Simulation summary

Q: What does LAK on r²SCAN geometries give for an H atom (of a hydroxyl; nearest O at 0.970 and 2.47 Å; its O has In at 2.12 Å (which has 6 O), In at 2.17 Å (5 O)) at interstitial H (charge -1; as a hydroxyl; nearest metals In at 2.6 Å, In at 2.6 Å, Zn at 2.8 Å, In at 2.9 Å and Zn at 3.1 Å) in amorphous In-Ga-Zn-O (In:Ga:Zn = 2:1:2) (remark: such values missed their lab check, which had only other elements; a learned potential made the glass; it may ionize in a larger cell; metals trap two of the electrons, and in HSE06 such forms are almost never as stable as charge +1)?
A: The C_Q(²H) is 0.289 MHz and the quadrupolar asymmetry parameter ηQ is 0.05.

Q: What does r2SCAN give for an H atom (neighbours Zn at 1.63 Å (which has 3 O), Zn at 1.69 Å (3 O); nearest O at 2.29 and 2.58 Å) at an O vacancy with one H 3.9 Å away (charge -1; as H on metal; the missing O was bonded to 4 Zn; the metals nearest to the vacant site are Zn at 1.6 Å, Zn at 1.8 Å, Zn at 1.9 Å, Zn at 2.1 Å and Zn at 2.9 Å) in a-GaZnO (Ga:Zn = 1:2) (remark: such values missed their lab check, which had only other elements; a learned potential made the glass; it may ionize in a larger cell; metals trap two of the electrons, and in HSE06 such forms are almost never as stable as charge +1)?
A: The C_Q(²H) is -0.050 MHz and the quadrupolar asymmetry parameter ηQ is 0.79.

Task: estimate the HSE06 on r²SCAN geometries result for an H atom (of a hydroxyl; nearest O at 0.973 and 2.04 Å; its O has Zn at 1.96 Å (which has 4 O), Zn at 1.97 Å (4 O), In at 2.46 Å (5 O)) at interstitial H (charge -1; as a hydroxyl; nearest metals Zn at 2.3 Å, Zn at 2.4 Å, Zn at 2.7 Å, In at 2.7 Å and In at 3.0 Å) in a-InZnO (In:Zn = 2:1) (remark: such values missed their lab check, which had only other elements; a learned potential made the glass; it may ionize in a larger cell; metals trap two of the electrons, and in HSE06 such forms are almost never as stable as charge +1).
Answer: C_Q(²H) 0.269 MHz and quadrupolar asymmetry parameter ηQ 0.06

Q: What does LAK on r²SCAN geometries give for an H atom (of a hydroxyl; nearest O at 0.982 and 1.88 Å; its O has Ga at 1.90 Å (which has 4 O), Ga at 2.04 Å (5 O)) at interstitial H (charge +1; as a hydroxyl; nearest metals Ga at 2.3 Å, Ga at 2.4 Å, Ga at 2.6 Å, Zn at 2.6 Å and Ga at 3.1 Å) in a-GaZnO (Ga:Zn = 5:1) (remark: such values missed their lab check, which had only other elements; a learned potential made the glass)?
A: The C_Q(²H) is 0.239 MHz and the quadrupolar asymmetry parameter ηQ is 0.10.

Task: estimate the HSE06 on r²SCAN geometries result for an H atom (of a hydroxyl; nearest O at 0.968 and 1.93 Å; its O has Zn at 1.98 Å (which has 4 O), Zn at 2.01 Å (5 O), Zn at 2.14 Å (5 O)) at interstitial H (charge -1; as a hydroxyl; nearest metals Zn at 2.2 Å, Zn at 2.3 Å, Zn at 2.4 Å, Zn at 2.4 Å and Zn at 2.5 Å) in a-InZnO (In:Zn = 1:5) (remark: such values missed their lab check, which had only other elements; a learned potential made the glass; metals trap two of the electrons, and in HSE06 such forms are almost never as stable as charge +1; includes a lasting rearrangement of the glass).
Answer: C_Q(²H) 0.282 MHz and quadrupolar asymmetry parameter ηQ 0.02

Q: What does HSE06 on r²SCAN geometries give for an H atom (neighbours In at 1.83 Å (which has 4 O), Zn at 2.16 Å (4 O); nearest O at 2.63 and 2.78 Å) at an O vacancy holding two H (charge 0; as two H on metals; the missing O was bonded to 3 In; nearest metals In at 2.0 Å, In at 2.1 Å, In at 2.2 Å, In at 3.3 Å and Zn at 3.3 Å) in a-InZnO (In:Zn = 5:1) (remark: such values missed their lab check, which had only other elements; a learned potential made the glass)?
A: The C_Q(²H) is 0.046 MHz and the quadrupolar asymmetry parameter ηQ is 0.18.

Task: estimate the HSE06 on r²SCAN geometries result for an H atom (of a hydroxyl; nearest O at 0.983 and 1.86 Å; its O has Ga at 1.97 Å (which has 4 O), Ga at 1.97 Å (5 O)) at interstitial H (charge +1; as a hydroxyl; nearest metals Ga at 2.4 Å, Ga at 2.4 Å, Ga at 2.7 Å, In at 3.1 Å and Ga at 3.1 Å) in amorphous In-Ga-Zn oxide (In:Ga:Zn = 1:4:1) (remark: such values missed their lab check, which had only other elements; a learned potential made the glass).
Answer: C_Q(²H) 0.239 MHz and quadrupolar asymmetry parameter ηQ 0.14

Task: estimate the r2SCAN result for an H atom (neighbours Ga at 1.55 Å (which has 3 O); nearest O at 2.79 and 2.81 Å) at an O vacancy holding one H (charge +1; as H on metal; the missing O was bonded to 3 Ga; nearest metals Ga at 1.9 Å, Ga at 2.1 Å, Ga at 2.4 Å, Ga at 3.4 Å and Ga at 3.6 Å) in a-InGaO (In:Ga = 1:5) (remark: such values missed their lab check, which had only other elements; a learned potential made the glass; includes a lasting rearrangement of the glass).
Answer: C_Q(²H) 0.083 MHz and quadrupolar asymmetry parameter ηQ 0.04

Task: estimate the r2SCAN result for an H atom (neighbours Zn at 1.68 Å (which has 3 O), Zn at 1.74 Å (4 O), In at 2.29 Å (4 O); nearest O at 2.74 and 2.88 Å) at an O vacancy holding two H (charge +2; as one H on metal and a hydroxyl; the missing O was bonded to 1 In, 1 Ga and 2 Zn; nearest metals Zn at 2.0 Å, Zn at 2.0 Å, In at 2.2 Å, Ga at 2.4 Å and Zn at 3.4 Å) in amorphous In-Ga-Zn oxide (In:Ga:Zn = 1:1:2) (remark: such values missed their lab check, which had only other elements; a learned potential made the glass).
Answer: C_Q(²H) -0.041 MHz and quadrupolar asymmetry parameter ηQ 0.64

Task: estimate the HSE06 on r²SCAN geometries result for an H atom (neighbours Zn at 1.67 Å (which has 3 O), Zn at 1.76 Å (3 O); nearest O at 2.90 and 3.04 Å) at an O vacancy holding two H (charge +2; as one H on metal and a hydroxyl; the missing O was bonded to 4 Zn; nearest metals Zn at 1.9 Å, Zn at 1.9 Å, Zn at 2.3 Å, Zn at 2.9 Å and Zn at 3.1 Å) in a-GaZnO (Ga:Zn = 1:5) (remark: such values missed their lab check, which had only other elements; a learned potential made the glass).
Answer: C_Q(²H) 0.048 MHz and quadrupolar asymmetry parameter ηQ 0.69

Task: estimate the HSE06 on r²SCAN geometries result for an H atom (of a hydroxyl; nearest O at 0.968 and 2.20 Å; its O has In at 2.08 Å (which has 4 O), In at 2.31 Å (5 O)) at interstitial H (charge -1; as a hydroxyl; nearest metals In at 2.7 Å, In at 2.8 Å, In at 2.9 Å, In at 3.2 Å and In at 3.7 Å) in glassy In2O3 (remark: such values missed their lab check, which had only other elements; a learned potential made the glass; metals trap two of the electrons, and in HSE06 such forms are almost never as stable as charge +1).
Answer: C_Q(²H) 0.293 MHz and quadrupolar asymmetry parameter ηQ 0.02

Task: estimate the LAK on r²SCAN geometries result for an H atom (neighbours In at 1.95 Å (which has 5 O), In at 1.99 Å (5 O); nearest O at 2.78 and 2.80 Å) at an O vacancy holding two H (charge +2; as one H on metal and a hydroxyl; the missing O was bonded to 2 In and 2 Zn; nearest metals In at 2.1 Å, In at 2.2 Å, Zn at 2.6 Å, Zn at 3.1 Å and Zn at 3.2 Å) in amorphous In-Ga-Zn-O (In:Ga:Zn = 2:1:3) (remark: such values missed their lab check, which had only other elements; a learned potential made the glass; the sign means little, as η is near 1).
Answer: C_Q(²H) -0.029 MHz and quadrupolar asymmetry parameter ηQ 0.93